Computed values

[AM05] SnO₂ [Fm-3m], constrained to the VO₂ lattice: calculated Eg (direct) = 4.467 eV [experimental value: unstrained SnO2 (rutile, P42/mnm): band gap 3.5 eV]
[PBE] α-Zr, under uniaxial strain of +1% in the [0001] direction, other dimensions fixed: N(E) within ~0.2 eV of EF = 1.047 states/eV per atom, average Fermi velocity = 2.836 10⁵ m/s, E_strain = 1.065 meV/atom, stress along the uniaxial loading direction (positive for tension) = 1.568 GPa
[WC] Au₂SrSnO₄ [P-3m1]: atomic volume = 17.3 A^3/atom
[PBE] Hf₂NiGa₈ [P4/mmm]: cell length a = 4.146 angstrom, lattice constant c = 10.72 angstrom
[PBEsol] AgAl [R-3m]: atomic volume = 16.2 A^3/atom
[SevenNet-0 (machine-learned potential)] Ba2ZrPbO6 [P4/mmm]: G_Hill = 69.14 GPa, isotropic Young's modulus in the Voigt–Reuss–Hill (VRH) scheme = 173.8 GPa, Hill-averaged Poisson ratio = 0.257, aggregate compressional wave velocity VP = 5.503 km s⁻¹, isotropic aggregate VS = 3.149 km s⁻¹, ΘD (elastic) = 413.9 K
[LDA] Ta₂SSe₃ [Cm] (remark: doubtful: the average over energy may be far from the value at the Fermi level itself, and can even change the other way): N(E) within ~0.4 eV of EF = 0.626 states/eV per atom
[LDA] Pt2Ni3Ge2Si3 [P3m1] (remark: doubtful: it includes the strain energy of another functional's geometry): formation energy = -0.13 eV/atom
[PBEsol] Sn3Ge5 [Pm], +3% shear strain between [100] and [010]: E_strain = 2.326 meV/atom, shear stress = 0.988 GPa
[PBE] MnFePtNi [Pmmm], uniaxially strained by +3% along [100]: atomic volume = 13.2 A^3/atom
[LDA] ZrSnS4 [P3m1]: calculated band gap Eg = 0.81 eV
[PBE] Bi₃AsSe₃Te₃, 2D sheet (remark: doubtful): VBM depth below vacuum = 5.40 eV
[MACE-MPA-0 (machine-learned potential)] HfZrNb₂O₈ [P2/m]: K0 = 267 GPa
[PBE] AgCuS₂ [P2₁/c], ε_biax = +1.2% in the (001) plane: longest Ag–X distance (X = first-shell neighbor) = 2.548 angstrom, strain component in the direction normal to (001) = -1.310 %
[PBE] In₂Ga₅As₇ [Cm], Cm configuration, 48% heteroatomic pairs: formation energy = -0.31 eV/atom
[PBEsol] GeSe, sheet, +1.6% uniaxial strain along a shortest lattice vector: cell length a = 4.002 angstrom, lattice constant b = 4.014 angstrom, average nearest-neighbour interatomic distance = 2.503 angstrom, separation of the outermost nuclei along the surface normal = 2.652 angstrom, shortest Ge–neighbor distance in the first coordination shell = 2.503 angstrom, longest Ge–X distance (X = first-shell neighbor) = 2.998 angstrom